Calculated properties

r2SCAN gives Ag5Au4Sn in C2/m a nearest neighbours (Ag–Au) of 2.87 Å and a nearest neighbours (Au–Sn) of 2.96 Å. r2SCAN gives Y2CuP2O in C2/m a nearest neighbours (Y–O) of 2.22 Å, a nearest neighbours (P–P) of 2.24 Å and a nearest neighbours (Cu–P) of 2.29 Å. r2SCAN gives RhPt7B3 in Cm a nearest neighbours (Rh–B) of 2.12 Å and a nearest neighbours (Pt–B) of 2.14 Å. r2SCAN predicts that ZrFeP in P4/nmm has a nearest neighbours (Fe–P) of 2.43 Å and a nearest neighbours (Zr–P) of 2.68 Å. r2SCAN+rVV10 gives C14H15NO2S in P-1 a nearest neighbours (H–N) of 1.02 Å, a nearest neighbours (C–H) of 1.08 Å, a nearest neighbours (C–C) of 1.39 Å and a nearest neighbours (O–S) of 1.43 Å. r2SCAN gives Sc4Ir5Ga in P4/mmm a nearest neighbours (Ir–Ga) of 2.67 Å and a nearest neighbours (Sc–Ir) of 2.77 Å. r2SCAN gives Ce2Pt8P in Amm2 a nearest neighbours (Pt–P) of 2.21 Å, a nearest neighbours (Pt–Pt) of 2.66 Å and a nearest neighbours (Ce–Pt) of 3.01 Å. r2SCAN+U predicts that CuMnP2O7 in C2 has a nearest neighbours (P–O) of 1.51 Å, a nearest neighbours (Cu–O) of 1.99 Å and a nearest neighbours (Mn–O) of 2.04 Å. r2SCAN gives Cu6AlSn in P-6m2 a nearest neighbours (Cu–Cu) of 2.52 Å, a nearest neighbours (Cu–Al) of 2.62 Å and a nearest neighbours (Cu–Sn) of 2.67 Å. r2SCAN+rVV10 gives Sr3La4Se8 in C2/m a nearest neighbours (La–Se) of 3.00 Å and a nearest neighbours (Sr–Se) of 3.06 Å. r2SCAN gives ScNbSi in P4/nmm a nearest neighbours (Nb–Si) of 2.72 Å and a nearest neighbours (Sc–Si) of 2.84 Å. r2SCAN gives FeCo6 in R-3m a nearest neighbours (Co–Co) of 2.40 Å and a nearest neighbours (Fe–Co) of 2.43 Å. r2SCAN+U gives FeIn2O4 in I41/amd a nearest neighbours (Fe–O) of 2.07 Å and a nearest neighbours (In–O) of 2.18 Å. r2SCAN gives Dy3Ru4Si12 in Cmce a nearest neighbours (Ru–Si) of 2.31 Å and a nearest neighbours (Dy–Si) of 2.96 Å. r2SCAN gives CaY4In5 in P4/mmm a nearest neighbours (Y–In) of 3.24 Å and a nearest neighbours (Ca–In) of 3.31 Å. r2SCAN+rVV10 predicts that Cs6SrI8 in R-3 has a nearest neighbours (Sr–I) of 3.28 Å and a nearest neighbours (Cs–I) of 3.81 Å. r2SCAN+rVV10 predicts that Li4Y3NpTe8 in R-3m has a nearest neighbours (Li–Te) of 3.00 Å, a nearest neighbours (Y–Te) of 3.08 Å and a nearest neighbours (Np–Te) of 3.13 Å. r2SCAN predicts that La2Bi4O9 in P-3c1 has a nearest neighbours (Bi–O) of 2.21 Å and a nearest neighbours (La–O) of 2.40 Å. r2SCAN+rVV10 predicts that CePmO2I2 in P4mm has a nearest neighbours (Pm–O) of 2.33 Å, a nearest neighbours (Ce–O) of 2.35 Å, a nearest neighbours (Pm–I) of 3.43 Å and a nearest neighbours (Ce–I) of 3.44 Å. r2SCAN predicts that CsRb2MnH6 in Fm-3m has a nearest neighbours (Mn–H) of 1.66 Å, a nearest neighbours (Cs–H) of 2.80 Å and a nearest neighbours (Rb–H) of 3.20 Å. r2SCAN predicts that Ti8Sb in I4/mmm has a nearest neighbours (Ti–Ti) of 2.78 Å and a nearest neighbours (Ti–Sb) of 2.93 Å. r2SCAN gives La6FeSn2 in Fm-3m a nearest neighbours (La–Fe) of 2.60 Å and a nearest neighbours (La–Sn) of 3.66 Å. r2SCAN predicts that WCr7 in R-3m has a nearest neighbours (Cr–Cr) of 2.55 Å and a nearest neighbours (W–Cr) of 2.59 Å. r2SCAN gives TiW2Si6 in C222 a nearest neighbours (Si–Si) of 2.49 Å, a nearest neighbours (Ti–Si) of 2.54 Å and a nearest neighbours (W–Si) of 2.56 Å. r2SCAN+U predicts that EuCu(SeO3)2 in C2/c has a nearest neighbours (Se–O) of 1.69 Å, a nearest neighbours (Cu–O) of 2.01 Å and a nearest neighbours (Eu–O) of 2.48 Å. r2SCAN gives CsNpV2O8 in C2/m a nearest neighbours (V–O) of 1.61 Å, a nearest neighbours (Np–O) of 2.09 Å and a nearest neighbours (Cs–O) of 3.30 Å. r2SCAN gives Sm2H4S in R-3m a nearest neighbours (Sm–H) of 2.22 Å and a nearest neighbours (Sm–S) of 2.91 Å. r2SCAN predicts that CaPdP in P-6m2 has a nearest neighbours (Pd–P) of 2.35 Å and a nearest neighbours (Ca–Pd) of 3.13 Å. r2SCAN gives ordered Ag3In0.8Al0.2 in P4/mmm a nearest neighbours (Ag–Ag) of 2.85 Å, a nearest neighbours (Ag–Al) of 2.85 Å and a nearest neighbours (Ag–In) of 2.94 Å. r2SCAN gives BeMnGa4Se8 in P-4 a nearest neighbours (Be–Se) of 2.30 Å, a nearest neighbours (Ga–Se) of 2.42 Å and a nearest neighbours (Mn–Se) of 2.50 Å. r2SCAN gives CdScIO6 in P-31c a nearest neighbours (I–O) of 1.88 Å, a nearest neighbours (Sc–O) of 2.11 Å and a nearest neighbours (Cd–O) of 2.34 Å. r2SCAN gives Mg2Ni6B in Fm-3m a nearest neighbours (Ni–B) of 1.93 Å and a nearest neighbours (Mg–Ni) of 2.61 Å.